First-principles data

According to r2SCAN, the (100) surface of Sc5ZrN4 (C2/m) (remark: on (100), next to Sc) has a barrier to splitting adsorbed NH3 in r2SCAN of 0.63 eV, an energy of NH3's fragments side by side in r2SCAN of -2.53 eV and a transition-state energy for splitting NH3 in r2SCAN of -0.135 eV. At the HSE06 level, Zr3O3N2 (Cmcm) shows a theoretical least direct gap of 4.21 eV and a theoretical band gap with spin-orbit coupling of 4.08 eV.